| compound | functional | remark | σ of ε(+2/0) over sites [eV] | site-to-site standard deviation of the +2/0 thermodynamic transition level, allowing any energy-lowering hop in each charge state [eV] | SD over sites of the +2/0 charge transition level, without a site change between charge states [eV] |
|---|---|---|---|---|---|
| vacant O site in amorphous In–W oxide (In:W = 14:1) | DFT (r2SCAN) | a learned potential made the glass; not checked against measurements; the RPA puts such levels lower in energy; single trapped electrons weren't searched, and may be lower in hybrids; some of its traps are shallow in r2SCAN, and may ionise in a larger cell; leaves out sites that trap nothing; at some sites another trap is over 1 eV lower | 0.59 | 0.51 | 0.30 |